DFT results

With PBEsol, we obtain for the fcc Ir(111) / 4 atomic planes of rock-salt TaC(001) / fcc Ir(111) junction (listed from the bottom up, matched at 15:10:15 surface cells, strained by up to 2.4%, each crystal's close-packed rows turned from the last one's by 4° then 4°, the two leads aligned) (remark: the same calculation in r2SCAN missed its lab check; an idealized interface) an interfacial work of adhesion between TaC and the underlying Ir of 3.13 J m⁻² and a work of adhesion Wad of the interface between TaC and the top Ir layer of 2.98 J m⁻².
With RPBE + Boltzmann transport with electron-phonon scattering, we obtain for 1T-NiTe2 (#164) (remark: the same calculation in r2SCAN missed its lab check on Hall coefficients for a constant mean free path; without dispersion, so weakly bound layers or chains may lie too far apart) an ordinary Hall coefficient for B ∥ a and ωcτ ≪ 1 at 295 K (RH < 0 for electrons) of -0.803 ×10⁻¹⁰ m³/C, an ordinary part of the weak-field Hall coefficient at 295 K for H//c (RH < 0 if electron-like) of -2.55 ×10⁻¹⁰ m³/C, a directionally averaged low-field Hall coefficient R0 at T = 295 K of -1.39 ×10⁻¹⁰ m³/C and a Hall mobility μH limited by electron-phonon scattering (T = 295 K, from orientationally averaged quantities) of 4.8 cm²/(V s).